Crystal & Case & Functional & Remark & Lower principal value of the electrode's lattice-mismatch strain when fitted to the film (positive if stretched) [%] & max. principal electrode strain for lattice matching to the film (tensile > 0) [%] \\
\hline
a shorted capacitor of polar (Pca21) Hf0.5Zr0.5O2 (001) between N-ended TiN(111) electrodes & 4 cation planes thick, ordered alloy, rock-salt TiN strained to fit the film, abrupt single-domain model, polarization counted from cubic fluorite & r2SCAN+rVV10 & not checked against measurements & 1.2 & 1.4 \\